Computed values

With PBEsol on HSE06 geometries, we obtain for a Zr atom occupying a Hf lattice site in HfO2 in Pca2_1, no. 29 (charge -1, spin 1/2, about C1 symmetry, nucleus: Hf with 7 O at 2.04 to 2.27 Å, 3.52 Å from the atom with the most spin) (remark: the electron may be partly the host's own) a net spin on the atom (in its Voronoi cell) of 0.005 electrons.
With r2SCAN+rVV10, we obtain for an isolated Na adatom on Ir(111) a distance to the nearest Ir atom (at the easiest hop's saddle) of 2.92 Å, a height above the clean surface's outermost atom (at the easiest hop's saddle) of 2.58 Å, a Bader charge (at the easiest hop's saddle) of 0.87 e and a magnitude of its Hirshfeld spin moment (at the easiest hop's saddle) of 0.00 μB.
With hybrid DFT (HSE06), we obtain for interstitial Pd in alpha-GeSe in Pnma (remark: a lower state may be missing; a charge may not be stable; unreliable, as a larger cell changes the relaxation energy greatly; this method missed its lab check on levels) a relaxation energy (electron capture at charge +1) of 0.25 eV and a mean phonon energy (electron capture at charge +1) of 18 meV.
With harmonic transition-state theory on RPBE//rev-vdW-DF2, we obtain for SiH2Cl2(ads) → SiH2Cl(ads) + Cl(ads) on Si-terminated CoSi2(111), PF3-precovered at 1.8 nm⁻² (lateral cell area: 1.12 nm²) (remark: the reactant is unbound in this method, so this means little) a log10 of the forward rate constant in s⁻¹ (200 °C) of 2.0, a log10 of the forward rate constant in s⁻¹ (300 °C) of 3.7 and a log10 of the forward rate constant in s⁻¹ (400 °C) of 4.9.
With PBEsol ΔSCF on r2SCAN+rVV10 geometries, we obtain for a surface N atom (bonded to 2 H, and to O of the adsorbate; donating an H bond to N; 1.8 Å above the adsorbate-free surface's top heavy atom) beside reacted O3 (split into H2NO (with NH2 from the slab, with no bond to the surface) and O2 (on Ga)) on GaN(10-10) slab with each top Ga terminated by a single NH2 and each top N by a single H (adsorption density 1.01 nm⁻²) (remark: its lab check passed, but had no case like this; other products may be lower; less sure, as electrons probably drifted into a level that the hole pulls down) a core-level N 1s binding energy (from the vacuum level of the adsorbate-free surface, calibrated to one measured line) of 404.73 eV and a core-level N 1s binding-energy shift (relative to the substrate's own line) of 3.50 eV.
With HSE06-D3(BJ), we obtain for the band of the S-H stretch of SH bonded to Hf (one mode per cell) at the reacting site after the step O-HfBr3* + H2S → O-HfBr2(SH)* + HBr (earlier: HfBr4 binds at O-H and loses Br as HBr) on (101) surface of α-cristobalite SiO2 with 4.9 Q³ silanols/nm² (A_cell = 1.6 nm²) (remark: such values missed their lab check in r2SCAN+rVV10; the product may have lower forms) a harmonic wavenumber of 2705 cm-1.
Calculations on one impact of a neutral 25 eV Ar atom on Ru(0001) with 15.9 nm⁻² of O added to the clean surface (perpendicular incidence, path 0.79 Å from O lying 1.2 Å above the top and 0.77 Å from Ru lying at the top itself, slab temperature 0 K, depths referenced to the highest host atom, positive downward) with r2SCAN molecular dynamics (remark: one trajectory, not a mean) yield a kinetic energy of the slab (at 56.9 fs) of 8.06 eV, a kinetic energy of the slab (at 71.9 fs) of 5.66 eV, a kinetic energy of the slab (at 86.9 fs) of 9.26 eV, a kinetic energy of the slab (at 101.7 fs) of 5.85 eV, a kinetic energy of the slab (at 142.2 fs) of 8.42 eV and a kinetic energy of the slab (at 469.6 fs) of 6.69 eV.
Calculations on a pair made of an In-site vacancy and a Te atom occupying an As lattice site in CuAu-I ordered InGaAs2 (-2 charge state, (001) monolayer superlattice of In and Ga planes approximating the largely random alloy) with DFT (r2SCAN) (remark: such values missed their lab check, which had only other elements; one k-point can split like atoms by about 0.3 eV) yield an initial-state Ga 2p binding-energy shift from the perfect crystal (mean over 2 atoms 5.0 Å from the defect's centre) of -0.57 eV.
With LC-ωPBE-D3(BJ)/SMD//B3LYP-D4, we obtain for cleavage of the SiHF-Si back bond (the Si-Si bond) by water with H3PO4 as helper on an edge of a ten-atom Si cluster capped with H, representing a Si(100) face, in aqueous solution (with 3 extra explicit water molecules and 1 M etchant, via an associative route) (remark: this method missed its lab check) a Gibbs energy barrier at 25 °C (largest rise from the reactants or any minimum reached first) of 102.3 kJ/mol and a log10 of the Eyring rate per bond in s⁻¹ (25 °C, 1 mol/L of etchant) of -5.1.
Calculations on wurtzite GaN with Mg on 4.17% of the cation sites and Ge on 4.17% of the cation sites (stress-free, one quasi-random Ga44Mg2Ge2N48 cell, lowest unconstrained path found for polarization reversal in 48 formula units) with r2SCAN+rVV10 yield a volume per cation site (at the transition state) of 23.26 Å³, a c/a ratio (at the transition state) of 1.650 and a computed band gap (at the transition state) of 2.23 eV.
With DFT (r2SCAN), we obtain for the recoil ejection of H from the surface of initially bare Si(100), with buckled dimers (p(2×2)), then modified (added H: 6.8 per nm²) (kick along the outward normal to the H atom, which has 1 H-Si bond to the surface and is outermost, 1.18 nm² cell at 0 K) (remark: Bader's method divides the host's own bonds unreliably) a mean Bader charge of the Si bonded to it (before the kick) of 0.61 e.
Calculations on the reaction C2H5* + H* → C2H6(g) (recombinative desorption) at two bonded surface atoms (Al-C2H5 and N-H) on otherwise pristine AlN(11-20) surface (lateral cell size 1.07 nm²) with r2SCAN+rVV10 (remark: its k-points omit Γ, so the gap may be too wide) yield a lowest unoccupied level of the slab (after the step, with any gaseous product gone, relative to vacuum) of -2.03 eV.
With harmonic transition-state theory on RPBE//rev-vdW-DF2, we obtain for the reaction Mo(PhEt)2* → Mo(cyclo[C(CHCH3)CHCHCHCHCH])(PhEt)* + H* on Mo(321) precovered with 7.8 O per nm² (1.67 nm² cell, PhEt: ethylbenzene) (remark: may be too fast, as any rise to the separated fragments isn't counted) a log10 of the reaction probability per collision from the gas (300 °C, if the layer doesn't block it) of -18.2.
Calculations on a pair made of a Sc atom occupying a Zr lattice site and a N atom occupying an O lattice site in monoclinic ZrO2 (ground-state configuration in each charge state) with hybrid DFT (HSE06) (remark: the spin is unsure; not checked against measurements) yield a relaxation volume (charge +2, Fermi level at the valence band top) of 1.4 Å³, a relaxation volume (charge +2, Fermi level at the conduction band bottom) of 0.3 Å³, a slope of the formation energy with tensile biaxial strain in the (001) plane (charge +2, Fermi level at the valence band top) of 11 meV/% and a slope of the formation energy with tensile strain under uniaxial stress along [100] (charge +2, Fermi level at the valence band top) of -14 meV/%.
With binary-encounter-Bethe (BEB) theory on Hartree-Fock orbitals with an ωB97M-V threshold, we obtain for gaseous SbMe2(tBu) (name: (tert-butyl)dimethylantimony) (remark: not checked against measurements) an electron-impact ionization rate coefficient (Maxwellian electrons, kT = 2 eV) of 8.8e-16 m³/s, an electron-impact ionization rate coefficient (Maxwellian electrons, kT = 3 eV) of 5.7e-15 m³/s, an electron-impact ionization rate coefficient (Maxwellian electrons, kT = 5 eV) of 3.2e-14 m³/s and an electron-impact ionization rate coefficient (Maxwellian electrons, kT = 10 eV) of 1.6e-13 m³/s.
With HSE06 ΔSCF on r2SCAN+rVV10 geometries, we obtain for an O atom (bonded to C, and to La of the surface; accepting an H bond from O) of intact adsorbed acetylacetone (enol) on bare hexagonal La2O3(0001) (coverage 0.83 per nm²) (remark: its lab check passed, but had no case like this; the substrate's O line converged slowly; at best metastable, as a reacted form is lower; a little less sure, as it converged slowly) a core-level O 1s binding-energy shift (relative to the substrate's own line) of 2.25 eV.
Calculations on a lattice Si atom given an initial recoil energy in SiC in P6_3mc, no. 186 (4H polytype, PKA on one of the inequivalent sites, coordinated by 4 C, 192-atom supercell at 0 K, recoil direction about 3° from [000-1] and 68° from the direction to a bonded neighbor, impact parameter 0.2 Å with the C atom 3.1 Å ahead) with r2SCAN molecular dynamics yield a farthest excursion of the struck atom (after a recoil of 81 eV) of 3.42 Å and a farthest excursion of the struck atom (after a recoil of 88.7 eV) of 6.10 Å.
Calculations on Y interstitial in a-ZrO2 (Fermi level at the middle of the band gap) with PBEsol on r2SCAN geometries (remark: not checked against measurements; a learned potential made the glass) yield a most stable charge state of 3 e.
With HSE06 on r2SCAN geometries, we obtain for a Zn atom (bonded to 3 O; to 4 O without the defect; 2.27 Å from the defect) at an O vacancy (charge +2; the missing O was bonded to 1 Ga and 3 Zn; nearest metals Zn at 2.2 Å, Zn at 2.3 Å, Zn at 2.3 Å, Ga at 2.7 Å and Zn at 3.2 Å) in amorphous mixed oxide of indium, gallium and zinc in the atomic proportions 1:1:2 (remark: such values missed their lab check; a learned potential made the glass) a quadrupole coupling C_Q of ⁶⁷Zn of 50.3 MHz.
Calculations on the bcc W Σ3 (111)[1-10] symmetric tilt GB with F at the boundary (interstitial, 2.87 solute atoms/nm²) with PBEsol + Landauer transport (remark: the same calculation in r2SCAN missed its lab check on pure metals' clean boundaries; the solute changed the boundary's structure; the functionals differ widely on the added resistance; may not be converged) yield a specific resistance added to the clean boundary's of -0.11 fΩ m², a specific resistance of 1.30 fΩ m², a mean electron reflection probability of 54.7 % and a Landauer conductance per area of 0.4212 ×10¹⁵ S/m².
Calculations on a single tungsten adatom on Cu(111) whose surface layer is a quarter Cr with transition-state theory on PBEsol (remark: not checked against measurements; functionals disagree on its spin; the added element's arrangement is assumed; the prefactor is assumed, and may be tenfold off) yield a rate per path of exchange with a surface atom (25 °C) of 3.9e-13 s⁻¹, a rate per path of exchange with a surface atom (100 °C) of 3.4e-08 s⁻¹, a rate per path of exchange with a surface atom (250 °C) of 0.015 s⁻¹ and a rate per path of exchange with a surface atom (400 °C) of 20 s⁻¹.
Calculations on a Cr atom occupying a Mg lattice site in rock-salt MgO (charge 0, spin 2, about D4h symmetry, nucleus: Cr with 6 O at 2.07 to 2.20 Å, part of the defect and with the most spin) with r2SCAN on HSE06 geometries (remark: not checked against measurements) yield a quadrupole coupling eQVzz/h of ⁵³Cr of -34.5 MHz.
Calculations on the net reaction Ni(PF3)4(g) + 2SiHCl3(g) + 2H2(g) = NiSi2(s) + 4PF3(g) + 6HCl(g) with rev-vdW-DF2 (remark: this method missed its lab check, putting depositions too far uphill) yield a reaction free energy with each gas at 1 bar (300 °C) of 0.66 eV and a reaction free energy with each gas at 1 bar (400 °C) of -0.08 eV.
Calculations on CC(O)CHCO adsorbed on Rh(100) with optB88-vdW//rev-vdW-DF2 (remark: the same calculation in rev-vdW-DF2 missed its lab check) yield a formation energy (against CH4(g), H2O(g) and H2(g)) of 4.96 eV.
With optB86b-vdW on r2SCAN geometries, we obtain for Y on Mo's site in MoC in P-6m2 (remark: not checked against measurements) a solution energy (against bulk Y and bulk Mo) of 3.25 eV.
Calculations on a pair made of a Ga-site vacancy and a S atom occupying an As lattice site in zinc-blende GaAs in F-43m, no. 216 (charge -1, spin 1/2, about Cs symmetry, nucleus: As with 4 Ga at 2.45 to 2.47 Å, 4.16 Å from the atom with the most spin, mean of 2 alike) with hybrid DFT (HSE06) (remark: the isotropic part lacks core polarization; in a test radical the isotropic part was over 25% off the all-electron value) yield a principal ⁷⁵As hyperfine value (smallest in size) of -0.87 MHz, a principal ⁷⁵As hyperfine value (middle in size) of -1.18 MHz and a principal ⁷⁵As hyperfine value (largest in size) of 28.8 MHz.
With DFT (r2SCAN), we obtain for argon trapped by the oxygen vacancy in RuO2 in P4_2/mnm, no. 136 (Ar coordination: 3 Ru + 9 O) (remark: run without spin, though r2SCAN would give the crystal moments) a Bader charge of Ar of 0.03 e and a Bader volume of Ar of 14.5 Å³.
Calculations on SnS2 under ZrSSe (S-Zr-Se from the bottom), AbC AcB-stacked bilayer (site letters run upward, cations lowercase and anions uppercase, layers constrained to equal in-plane lattice constants) with HSE06-D3(BJ) on r2SCAN+rVV10 geometries (remark: not checked against measurements) yield an electrostatic potential step (vacuum above minus below) of -8.7 mV.
Calculations on MeOH adsorbed on bare amorphous Al2O3 (coverage 0.90 per nm², reacted: split into CH3O (on Al) and H (on O), 1 O-H bond opened) with ωB97M-V//r2SCAN+rVV10 (remark: not checked against measurements; one small patch, and a learned potential made the glass; other products may be lower) yield a reactive adsorption energy from the gas (negative if exothermic) of -2.13 eV.
With r2SCAN+rVV10, we obtain for the reaction AsH* → As* + H* (decomposition of an adsorbed fragment; the group's H moves to a surface Ge atom that is three or more bonds from its site) bridging neighbouring atoms of two dimers in one row (Ge and Ge) on otherwise uncovered germanium (001) surface with 2×1 periodicity (lateral cell area of 2.56 nm²) (remark: not checked against measurements; other bonds change too; the surface rearranged as it relaxed) a reaction energy of -0.37 eV.
Calculations on gaseous GeMe3(O2CH) (name: (formato)trimethylgermane) with G0W0@ωB97X-D3(BJ)//ωB97X-D3(BJ) yield a binding energy of occupied level 7 (counted from the highest, with levels of like energy grouped) of 14.6 eV, a binding energy of occupied level 8 (counted from the highest, with levels of like energy grouped) of 14.6 eV, a binding energy of occupied level 9 (counted from the highest, with levels of like energy grouped) of 15.3 eV, a binding energy of occupied level 10 (counted from the highest, with levels of like energy grouped) of 16.5 eV and a binding energy of occupied level 11 (counted from the highest, with levels of like energy grouped) of 17.3 eV.
Calculations on gaseous RuH(OC6H5)(cymene) (cymene: p-cymene) with ωB97X-D3(BJ) yield a dipole moment of 4.49 D.